Computed values

F-43m ZnS(111)A/P-3m1 AgScSe2(10-10) stack by r2SCAN+rVV10 → ideal work of separation 1.13 J/m^2, minimum distance across the interface d_min 2.39 angstrom, interfacial dipole energy -0.996 eV
P-3m1 MgCl2(0001) on C2/c CaGa4O7(100) by r2SCAN+rVV10 → ideal work of separation 0.232 J/m^2, minimum distance across the interface d_min 2.96 angstrom, interfacial dipole energy -0.406 eV
Fm-3m CaSe(100)/P-3m1 SrMg2As2(10-11) stack by r2SCAN+rVV10 → ideal work of separation 0.727 J/m^2, minimum distance across the interface d_min 2.58 angstrom, interfacial dipole energy -0.0624 eV
P-3m1 MgBr2(0001)/P-4m2 Si3Ge(210) [diamond structure (310)] stack by r2SCAN+rVV10 → ideal work of separation 0.131 J/m^2, minimum distance across the interface d_min 3.29 angstrom, interfacial dipole energy -0.250 eV
Mo(110) coating on TaN-terminated TaN(0001) (ε-TaN type) by r2SCAN+rVV10 → ideal work of separation 3.88 J/m^2, work of adhesion Wad (at most 2γ_metal) 3.88 J/m^2, contact angle θ 81.3 °, interfacial distance 1.91 angstrom
Fm-3m Na2S(110)/F-43m Li2AgSb(110) stack by r2SCAN+rVV10 → ideal work of separation 0.889 J/m^2, minimum distance across the interface d_min 2.46 angstrom, interfacial dipole energy -1.62 eV
Pnma CaSnO3(100) on P21/c SrNb2O6(010) by r2SCAN+rVV10 → ideal work of separation 2.16 J/m^2, minimum distance across the interface d_min 1.90 angstrom, interfacial dipole energy 0.706 eV
TiAl(101) coating on β-YF3-type YF3(001) by r2SCAN+rVV10 (remark: this method failed a lab check: a work of adhesion's change between two substrates) → ideal work of separation 0.890 J/m^2, work of adhesion Wad (at most 2γ_metal) 0.894 J/m^2, contact angle θ 124 °